First-principles data

Within r²SCAN, a Ga atom (bonded to 4 O at 1.81 to 1.89 Å) in reduced-density amorphous InGaZnO4 (ρ = 4.75 g cm⁻³) (defect-free, quenched sample 1) (remark: such values missed their lab check; a learned potential made the glass) is found to have a nuclear quadrupole coupling constant C_Q of ⁷¹Ga of -15.0 MHz and a quadrupolar asymmetry of 0.77.